DFT results

[DFT-PBEsol] Cd2ZnSeTe2 (P3m1), (11-20) surface, 4.4 Å film: E_surf = 0.2 J m-2